Ba4GeSI2 (P2/m, monoclinic) was studied in r2SCAN+rVV10, where its cell volume per atom equals 40.4 Å3/atom.